Calculated properties

crystal & symmetry & theory & remark & mixing energy relative to AgCrSeTe and AgCrSTe in the R3m structure [meV/atom] \\
\hline
Ag$_{3}$Cr$_{3}$Se$_{2}$STe$_{3}$ & Cm & DFT-PBEsol & doubtful: it includes the strain energy of another functional's geometry & -7.510 \\